At the DD-PBE0 on HSE06 geometries level, a defect pair of substitutional C on the O site and substitutional Mg on the Zr site in monoclinic zirconium oxide (charge +1, spin 1/2, on the O site with 3 Zr at a mean 2.09 Å, about C1 symmetry, nucleus: Zr with 7 O at 2.05 to 2.30 Å, 3.0 Å from the atom with the most spin) (remark: this charge is never the stable one) shows a quadrupolar coupling constant of ⁹¹Zr of -21.5 MHz and an integrated spin magnetization in the atom's Voronoi volume of 0.023 electrons.